PBEsol gives Sr$_2$AsCl (R$\bar{3}$m, no. 166) (remark: doubtful) an average ε$_∞$ of 5.985 and a polarization-averaged long-wavelength refractive index of 2.446.